First-principles data

Formula & Method & Remark & E$_{act}$ vs. separately adsorbed reactants [eV] \\
\hline
bimolecular surface reaction of Al(CH$_3$)$_2$ and MoF$_6$ adsorbates to Al(CH$_3$)$_2$F and MoF$_5$ adsorbates on the (111) face of molybdenum & r²SCAN+rVV10//rev-vdW-DF2 & the same calculation in rev-vdW-DF2 missed its lab check; a lower minimum lies just before the saddle; the top lies below the separated reactants or products & -1.29 \\